[PBE+D3] Ge9Si [Cm], neutral germanium vacancy (V_Ge) (site 2 of 9), 30-atom cell, Si-rich growth conditions (remark: doubtful: it includes the strain energy of another functional's geometry): ΔEf = 1.38 eV
[DFT (PBEsol)] CuLa2Si3 [P-6m2], barium substitutional on lanthanum (Ba_La), 1-in-8 replacement: cell length a = 4.108 Å, c-axis lattice parameter = 8.679 Å, ⟨dNN⟩ (dopant site, 12-fold coordination) = 3.267 Å, change in cell volume per atom = 2.076 %
[PBEsol+D3(BJ)] AlGa2InS6 [R3], neutral indium on the gallium site (In_Ga) (site 1 of 2), relative to the pure elements, supercell of 30 atoms (remark: doubtful: it includes the strain energy of another functional's geometry): ΔEf = 0.21 eV
[DFT (PBEsol)] Ga2Se3, film, in (010) orientation,, t ≈ 12 Å, outermost Se atoms replaced with S: E_vac − E_VBM = 5.53 eV
[DFT (LDA)] Li3AlGa2S6 [C2], sheet, 1 layer: E_vac − E_VBM = 7.02 eV
[HSE06@PBE] Hf2S4Se2Zr [C2/m], two-dimensional (2D) nanosheet, 1-layer-thick film: E_vac − E_VBM = 6.48 eV
[DFT (LDA)] BrCl4Li5 [I4/mmm], neutral lithium vacancy (V_Li) (next to 6 Cl), simulation box of 50 atoms (remark: doubtful): total spin magnetic moment of the cell = 0.436 Bohr magnetons, maximum spin magnetic moment on a single atom = 0.045 Bohr magnetons
[DFT (PBE)] hcp Cu(10-10) slab, thickness t = 13.1 Å: density of states within about 0.2 eV of the Fermi energy = 0.335 states/eV per atom
[DFT (PBEsol)] AgAl [P3m1], Au substituting for Ag (site 1 of 4), 1 in 16: cell length a = 2.879 Å, c-axis lattice parameter = 18.23 Å, ⟨dNN⟩ (dopant site, 12-fold coordination) = 2.881 Å, change in cell volume per atom = 0.027 %
[DFT (r2SCAN)] CHfN2Ti2 [Imm2], iron substitutional on titanium (Fe_Ti) (site 2 of 2), 1-in-10 replacement: density of states within about 0.4 eV of the Fermi energy = 0.323 states/eV per atom, spin polarization near EF = -10.04 %, total spin magnetic moment of the cell = 3.819 Bohr magnetons, maximum spin magnetic moment on a single atom = 3.289 Bohr magnetons
[PBE+D3(BJ)] SSeZr [P-3m1], two-dimensional (2D) nanosheet, 2 monolayers: theoretical minimum direct band gap = 0.973 eV
[DFT (PBEsol)] GaTe, neutral tellurium on the gallium site (Te_Ga) in a sheet, simulation box of 36 atoms: separation of the outermost nuclei along the surface normal = 5.825 Å, average outward relaxation of the first-neighbor shell around the defect = 0.261 Å, largest displacement magnitude among host-lattice atoms = 0.892 Å
[DFT (PBEsol)] AlGaIn4Sb6 [Pm]: volume = 32.7 Å³/atom
[HSE06@PBE] BeCdP4Sn2(100) slab [I-4], thickness t = 11.3 Å: E_vac − E_VBM = 5.21 eV
[SCAN] IK(001) slab [Fm-3m], thickness t = 10.5 Å (remark: doubtful: it includes the strain energy of another functional's geometry): specific surface energy = 0.11 J m⁻² [measured: surface energy 0.139 J/m² ((001) face, extrapolated to 0 K, cleavage or contact angle)]
[DFT (r2SCAN)] AlGa3In2N6 [P31m] (remark: doubtful: it includes the strain energy of another functional's geometry): heat of formation = -0.59 eV atom⁻¹
[rev-vdW-DF2] MoS3SeW [R3m], neutral tungsten on the selenium site (W_Se), simulation box of 24 atoms: total spin magnetic moment of the cell = 2.002 Bohr magnetons, maximum spin magnetic moment on a single atom = 1.195 Bohr magnetons
[DFT (PBE)] C3NbTaTi(010) slab [Imm2], thickness t = 4.4 Å: density of states within about 0.2 eV of the Fermi energy = 0.437 states/eV per atom
[DFT (LDA)] rhombohedral GeTe(11-20) slab, thickness t = 8.4 Å: specific surface energy = 0.42 J m⁻²
[DFT (PBE)] Al2As3Ga3P2 [Imm2] (remark: doubtful): direction-averaged optical dielectric constant = 11.00, isotropically averaged refractive index n(λ → ∞) = 3.316
[DFT (LDA)] GeN2OSi(010) slab [Cc], thickness t = 11.2 Å: ⟨dNN⟩ = 1.686 Å, film thickness (nucleus to nucleus) = 9.923 Å, shortest interatomic distance d_min = 1.613 Å
[HSE06@PBE] CaI2(001) slab [Pnnm], thickness t = 13.7 Å: theoretical minimum direct band gap = 4.783 eV
[hybrid DFT (HSE06)] Li11CuNb4S16 [I-42m]: theoretical largest gap near EF = 3.354 eV, theoretical E_LUMO − E_HOMO = 3.354 eV
[PET-MAD-S 1.6 (machine-learned potential)] Cd2AsCl [R3m]: second-order elastic constant C44 = 8.15 GPa, Poisson's ratio (Voigt–Reuss–Hill average) = 0.349, longitudinal wave speed cL in a polycrystal = 3.223 km/s, transverse sound velocity vt of the polycrystalline aggregate = 1.552 km/s, Debye characteristic temperature from elastic data = 168.6 K